Simulation summary

r2SCAN+U run on RbKMnF6 (space group F-43m, No. 216) finished: valence band effective density of states N_v at 300 K = 3.2e+21 cm^-3, valence-band separation E_v1 − E_v2 within the VBM spin channel = 0.00 eV, separation of the valence-band edges of the two spin channels = 0.26 eV